{"compound": "TaCl₅ adsorbed on the N termination of epsilon-TaN(10-11)", "method": "optB88-vdW//rev-vdW-DF2", "remark": "the same calculation in rev-vdW-DF2 missed its lab check", "adsorption energy ΔE_ads (exothermic negative) [eV]": -4.25, "formation energy (reference species: Ta(s), HCl(g), H₂(g)) [eV]": -8.56}
{"compound": "gaseous SiH2Et", "system": "name: ethyldihydridosilicon", "method": "PBE0-D3(BJ)//ωB97X-D3(BJ)", "remark": "not checked against measurements", "ionisation energy (vertical) [eV]": 8.11, "adiabatic IE [eV]": 7.10, "vertical EA [eV]": 0.58, "vertical detachment energy of the anion [eV]": 1.56}
{"compound": "RuHF⁻(g) → RuH(g) + F⁻(g)", "method": "ωB97M-V//ωB97X-D3(BJ)", "remark": "not checked against measurements", "D(0 K) [eV]": 3.00}
{"compound": "third intermediate in the aqueous cleavage of the Si-N bond of Si(NH2)3-N(SiH3)2 (a cluster model of silicon nitride) by HF2⁻ with NH4⁺", "system": "3 further explicit waters, etchant at 1 mol/L, its parts already together, associative path; at this point: adduct", "method": "ωB97M-V/SMD//B3LYP-D4", "Si-N WBO (bond to leaving group)": 0.60, "IAO-derived charge of the silicon center [e]": 1.79, "IAO charge q(N) of the leaving atom [e]": -1.32}
{"compound": "OSiO* → SiO* + O* on Ir(211)", "method": "harmonic transition-state theory on RPBE//rev-vdW-DF2", "base-10 logarithm of the forward reaction rate constant in s⁻¹ at 200 °C": 0.3, "base-10 logarithm of the forward reaction rate constant in s⁻¹ at 300 °C": 2.6, "base-10 logarithm of the forward reaction rate constant in s⁻¹ at 400 °C": 4.1, "log10 of the reverse rate constant in s⁻¹ at 300 °C, per site at unit coverages": 0.0}
{"compound": "gaseous PtF3⁻", "system": "singlet, anion of: platinum trifluoride", "method": "ωB97X-D3(BJ)", "ZPVE [eV]": 0.133}
{"compound": "gaseous InMe(PH3)", "system": "name: methyl(phosphine)indium", "method": "ωB97X-D3(BJ)", "ZPVE [eV]": 1.629}
{"compound": "bixbyite In₂O₃", "space_group": "Ia-3", "system": "Hg replacing In (Hg(In)), charge -1, on the In site with 6 O at 2.13 to 2.23 Å, atom: O with 3 In at 2.09 to 2.17 Å and 1 Hg at 2.41 Å, 2.4 Å from the defect", "method": "r2SCAN", "net Bader charge on O in the ground state [e]": -1.24, "shift in the QTAIM atomic charge of O from its value in the defect-free crystal [e]": 0.05}
{"compound": "a free-standing (100) film of 5 cation layers cut from rutile (P42/mnm) SnO2", "system": "bare", "method": "one-shot HSE06 on r²SCAN+rVV10 orbitals and geometries", "remark": "not checked against measurements; a one-shot gap may be too wide; the k-mesh can miss a band edge", "EA (bulk band edge, mean of both faces) [eV]": 6.38}
{"compound": "aqueous GeH(GeH₃)F-H + OH⁻ reaction (Ge–H scission in a cluster model of Ge)", "system": "3 further explicit waters, etchant at 1 mol/L, associative path", "method": "ωB97M-V/SMD//B3LYP-D4", "remark": "this method missed its lab check; rough, as its top isn't a saddle; ωB97M-V's barriers for Ge and SiGe are far above those from measured etch rates", "Gibbs free energy barrier at 25 °C (largest rise from the reactants or any preceding minimum) [kJ mol⁻¹]": 97.3, "log10 of the Eyring rate constant per bond (s⁻¹) at 25 °C and 1 M etchant": -4.3, "log_10 of the per-bond second-order Eyring rate constant (M⁻¹ s⁻¹) at 25 °C in the dilute limit": -3.8}
{"compound": "the gas-phase dissociation AsH(CF3)⁻ → AsH + CF3⁻", "method": "ωB97M-V//ωB97X-D3(BJ)", "remark": "not checked against measurements", "D(0 K) [eV]": 2.67}
{"compound": "InGaZnO₄ in the amorphous state", "system": "O atom (bonded to 1 In, 1 Ga and 1 Zn; 2.84 Å from the defect) at an O vacancy (charge 0; the missing O was bonded to 1 In, 2 Ga and 1 Zn; nearest metals Ga at 1.5 Å, Ga at 1.7 Å, Zn at 2.2 Å, In at 2.4 Å and Ga at 3.5 Å)", "method": "r2SCAN", "remark": "not checked against measurements; a learned potential made the glass; with the core hole its sign may differ", "initial-state contribution to the O 1s binding energy shift from the average over O atoms in the defect-free film [eV]": -0.23, "ΔEB(O 1s, initial state) with respect to the same site in the defect-free cell [eV]": -0.09}
{"compound": "amorphous oxide with a metal composition of In:Ga:Zn = 5:1:3", "system": "In atom (bonded to 6 O; 3.81 Å from the defect) at an O vacancy (charge 0; the missing O was bonded to 3 In and 1 Zn; nearest metals In at 1.7 Å, In at 1.8 Å, In at 2.7 Å, Zn at 2.7 Å and In at 3.6 Å)", "method": "LAK on r²SCAN geometries", "remark": "such values missed their lab check, which had only other elements; a learned potential made the glass", "¹¹⁵In quadrupolar coupling constant C_Q [MHz]": 32}
{"compound": "O vacancy with added F near the interface of orthorhombic Hf0.5Zr0.5O2(100) on amorphous SiO2", "system": "0.7 Å into the orthorhombic Hf0.5Zr0.5O2 from interface 1", "method": "HSE06", "remark": "one site in one model", "total spin magnetisation in charge state +1 [μB]": 0.00, "shortest bond length of the F atom, to Zr, charge state +1 [Å]": 2.066, "intrinsic atomic orbital (IAO) partial charge of F in charge state +1 [e]": -0.49}
{"compound": "gas-phase reaction [BCl2I]2 → 2 BCl2I", "method": "r²SCAN-D4//PBE0-D3(BJ)", "remark": "not checked against measurements; the dimer is a loose pair", "dissociation enthalpy at 298 K [kJ mol⁻¹]": 8.2}
{"compound": "breaking of the Ge-Si bond in a cluster model of SiGe, Ge(SiH₃)(OH)₂-SiH₃, on reaction with H₃PO₄ in the aqueous phase", "system": "3 further explicit waters, etchant at 1 mol/L, an alternative to the lowest path found, direct path with no adduct", "method": "ωB97M-V/SMD//B3LYP-D4", "remark": "this method missed its lab check; ωB97M-V's barriers for Ge and SiGe are far above those from measured etch rates", "Gibbs free energy barrier at 25 °C (largest rise from the reactants or any preceding minimum) [kJ mol⁻¹]": 164.7}
{"compound": "the gas-phase ligand exchange SiCl(CH3)3 + SiH2Cl2 → SiCl2(CH3)2 + SiH2ClCH3", "method": "CCSD(T)//ωB97X-D3(BJ)", "remark": "not checked against measurements", "ΔrH(298 K) [kJ mol⁻¹]": -11.3}
{"compound": "β-Si₃N₄", "system": "C replacing Si (C(Si)), charge -2, C relaxed off the site, no free-carrier scattering, 1e20 defects/cm³", "method": "r²SCAN + T-matrix and Boltzmann transport", "remark": "this method missed its lab check on dopants that give free carriers; this method makes the pure crystal's conductivity far too high", "⟨τph-def⁻¹⟩ at 2 THz (mass difference only) [ns⁻¹]": 0.040, "⟨τph-def⁻¹⟩ at 3 THz (mass difference only) [ns⁻¹]": 0.26, "⟨τph-def⁻¹⟩ at 4 THz (mass difference only) [ns⁻¹]": 0.63, "⟨τph-def⁻¹⟩ at 6 THz (mass difference only) [ns⁻¹]": 3.4, "⟨τph-def⁻¹⟩ at 8 THz (mass difference only) [ns⁻¹]": 11, "⟨τph-def⁻¹⟩ at 12 THz (mass difference only) [ns⁻¹]": 20}
{"compound": "dissociation of adsorbed SiHOC(CH₃)(CHC(CH₃)(O)) into adsorbed acetylacetonate (acac) and adsorbed SiH on the Ni/Si-terminated (111) surface of NiSi", "system": "acac: acetylacetonate", "method": "rev-vdW-DF2", "remark": "this method missed its lab check", "Ea from the adsorbed reactant [eV]": 0.53}
{"compound": "PF₃* → PF₂* + F* on Rh(111)", "method": "harmonic transition-state theory on rev-vdW-DF2", "remark": "this method missed its lab check on barriers", "base-10 logarithm of the forward reaction rate constant in s⁻¹ at 200 °C": 2.5, "base-10 logarithm of the forward reaction rate constant in s⁻¹ at 300 °C": 4.4, "base-10 logarithm of the forward reaction rate constant in s⁻¹ at 400 °C": 5.6, "log10 of the reverse rate constant in s⁻¹ at 300 °C, per site at unit coverages": 7.5, "log₁₀ of the surface reaction probability per collision from the gas phase at 300 °C": 0.0}
{"compound": "clean W(110)", "system": "reaction B2H6 → H* + B2H5* (dissociative adsorption), 1.13 nm² cell", "method": "RPBE//r²SCAN+rVV10", "remark": "not checked against measurements; other bonds change too", "reaction energy from separated reactants to product [eV]": -1.35}
{"compound": "Cu_3 on TiN(111):F, with F in all sites of the next N layer", "system": "lowest form found, unreacted with the surface", "method": "r²SCAN+rVV10", "remark": "this method missed its lab check; an idealized termination", "energy gain per atom on clustering of isolated adatoms (positive if clustering is favourable) [eV]": 1.46, "dissociation energy for loss of one atom as an isolated adatom [eV]": 2.03, "energy per atom above the bulk-metal reference [eV]": 2.46, "Eb/n relative to isolated gas-phase atoms (positive = bound) [eV]": 1.68}
{"compound": "TiI₄/SiHCl₃/H₂ thermal ALD process for TiSi₂ on Si-terminated C54 TiSi₂(111)", "system": "doses: 10 Pa for 2 s then 100 Pa for 10 s then 100 Pa for 10 s, with 5 s purges", "method": "a mean-field microkinetic model on r²SCAN+rVV10//rev-vdW-DF2 (worse than guessing on published processes)", "remark": "this model missed its lab check; saturation is unsure, as dense layers rebuild the surface; no growth of TiSi2; that may be false, as this functional puts deposition too far uphill; the amount may depend on the film's assumed reach", "net growth per cycle of silicon at a deposition temperature of 100 °C [atoms/nm²]": 0.00, "net growth per cycle of titanium at a deposition temperature of 100 °C [atoms/nm²]": 0.00}
{"compound": "gaseous CoCp(PH3)", "system": "name: (cyclopentadienyl)(phosphine)cobalt", "method": "binary-encounter-Bethe (BEB) theory on Hartree-Fock orbitals with an ωB97M-V threshold", "remark": "not checked against measurements; Hartree-Fock's electronic state may differ from DFT's", "total electron ionization cross section at 8 eV [Å²]": 0.290, "total electron ionization cross section at 10 eV [Å²]": 1.10, "total electron ionization cross section at 12 eV [Å²]": 1.99, "total electron ionization cross section at 15 eV [Å²]": 3.61, "total electron ionization cross section at 20 eV [Å²]": 7.23, "total electron ionization cross section at 30 eV [Å²]": 12.7}
{"compound": "rutile TiO2 with 2 Al for Ti and 1 O vacancy in 16 formula units", "system": "lowest arrangement found, (001) film at -2% biaxial strain, space group Fmm2, the ideal rutile cell's axes a ≤ b", "method": "LDA", "remark": "not checked against measurements; the rutile cell can't hold a distortion that may lower it; functionals disagree on whether it's polar; the cell is polar, so this may be a frozen ferroelectric's response; undoped rutile TiO2 comes out much too soft; includes local shifts around the defects", "ionic contribution to the polarization based on formal charges [μC cm⁻²]": 7.5}
{"compound": "gas-phase dissociative electron attachment e⁻ + Ru(EtCp)(CO)2 → Ru(CO)2 + EtCp⁻", "method": "ωB97M-V//ωB97X-D3(BJ)", "remark": "not checked against measurements", "Eth (thermochemical, 0 K) [eV]": 2.51}
{"compound": "diamond cubic Si", "space_group": "Fd-3m", "system": "interstitial Zr, charge +2, spin 1, about C3v symmetry, nucleus: Si with 4 Si at 2.35 Å, 6.12 Å from the atom with the most spin, mean of 6 alike", "method": "HSE06", "site spin magnetisation (Voronoi-cell integration) [electrons]": 0.007, "site-projected net spin of s character (PAW sphere) [electrons]": 0.001, "p-projected spin magnetization within the atom's PAW sphere [electrons]": 0.002}
{"compound": "clean Ru(0001)", "system": "tricarbonyl(trimethylenemethane)ruthenium adsorbed on a full inhibitor layer of ethanol (bound by EtOH → C2H5O* + ½ H2; 5.7 per nm²), less one molecule per cell,, 1.57 nm² cell, gas at 10 Pa", "method": "transition-state theory on optB88-vdW//r²SCAN+rVV10", "remark": "not checked against measurements; it binds more strongly between the inhibitors; with estimated vibrations", "log10 θ_mol,eq (fractional, non-reactive) at 250 °C": -9.4}
{"compound": "an extra Cl atom in amorphous WSi2", "system": "mean over cells, without zero-point energy", "method": "RPBE on rescaled r²SCAN geometries", "remark": "not checked against measurements; the glass itself settled at a site, which makes this unsure; a site's energy may be too low, if the glass itself settled; a most stable site has a host atom moved to another place, and a lower one may have been missed; a learned potential made the glass", "energy change per atom on dissolving from Cl₂ gas into the most stable site [eV]": 1.10}
{"compound": "monoclinic ZrO2", "space_group": "P21/c", "system": "Cl on O's site next to a vacancy of O, charge +3, on the O site with 3 Zr at 2.05 to 2.16 Å", "method": "r2SCAN", "net atomic charge from Bader analysis for one O atom 4.0 Å from the center of the defect [e]": -1.33, "net atomic charge from Bader analysis for one O atom 4.1 Å from the center of the defect [e]": -1.31, "net atomic charge from Bader analysis for one O atom 4.2 Å from the center of the defect [e]": -1.33, "net atomic charge from Bader analysis for one O atom 4.8 Å from the center of the defect [e]": -1.33}
{"compound": "the first transition state in the aqueous oxidation of the Al-Sb bond of Al(OH)2(H2O)-SbH2 (a cluster model of AlSb) by H2O2", "system": "3 further explicit waters, etchant at 1 mol/L, multistep oxidation; at this point: Al-O forms", "method": "B3LYP-D4/C-PCM", "Al–Sb(leaving group) distance [Å]": 2.663, "imaginary frequency magnitude [cm^-1]": 61, "interatomic distance r(Al-O) for the developing bond [Å]": 2.884, "angle between the incoming and leaving groups at the reaction center [deg]": 84}
{"compound": "rhombohedral MoS₂", "system": "Cu replacing Mo (Cu(Mo))", "method": "r²SCAN+rVV10 with HSE06 band edges", "remark": "this method missed its lab check on levels", "zero-phonon line (ZPL) for electron capture at q = 0 [eV]": 0.96, "relaxation energy for electron capture in charge state 0 [eV]": 0.03, "PL FWHM (300 K, electron capture, initial charge 0) [eV]": 0.09}